DFT results

Task: estimate the r2SCAN result for the N–Al complex (N_O–Al_Y) in cubic Y2O3 (charge +3, C1 symmetry, local vibrational mode: the 4th highest of 6, mainly a stretch of O-Al).
Answer: squared amplitude of the normalised mass-weighted eigenvector on one O atom at a distance of 1.78 Å from the defect Al 0.38, kinetic energy distribution (KED) fraction for the Al atom in the defect 0.33, squared amplitude of the normalised mass-weighted eigenvector on one O atom at a distance of 1.77 Å from the defect Al 0.09, squared amplitude of the normalised mass-weighted eigenvector on one O atom at a distance of 1.76 Å from the defect Al 0.05, kinetic energy distribution (KED) fraction for the N atom in the defect 0.02 and displacement angle θ relative to ⟨110⟩ (defect Al) 6 °

Q: What does r2SCAN give for the Sn–P complex (Sn_In–P_In) in zinc-blende InP [No. 216] (charge +1, Cs symmetry, local vibrational mode: the 5th highest of 11, mostly of atoms other than the defect's P, in a phonon gap)?
A: The maximum single-atom fractional contribution to the kinetic energy of the mode among the 3 phosphorus atoms 2.26 Å from the defect's phosphorus atom is 0.39, the 2nd largest fractional contribution to the kinetic energy of the mode among the 3 phosphorus atoms 2.26 Å from the defect's phosphorus atom is 0.23 and the KE_atom/KE_mode for P at 2.26 Å from the defect P (rank 3 of 3 such atoms, largest share first) is 0.19.

Task: estimate the r2SCAN result for the Si–Ca complex (Si_Ga–Ca_Ga) in wurtzite GaN (charge 0, C1 symmetry, local vibrational mode: the highest of 9, mainly a stretch of N-Si).
Answer: squared amplitude of the normalised mass-weighted eigenvector on one N atom at a distance of 1.72 Å from the defect Si 0.72, kinetic energy distribution (KED) fraction for the Si atom in the defect 0.23 and inclination to the c axis of the motion of the silicon atom in the defect 68 °

Q: What does r2SCAN give for B on Ga's site next to interstitial H in zinc-blende GaAs [F-43m] (charge +1, Cs symmetry, local vibrational mode: the 2nd highest of 6, shared by the defect's B and H) (remark: the structure may be metastable in r2SCAN)?
A: The kinetic energy distribution (KED) fraction for the H atom in the defect is 0.67, the kinetic energy distribution (KED) fraction for the B atom in the defect is 0.30 and the displacement angle θ relative to ⟨111⟩ (defect H) is 17 °.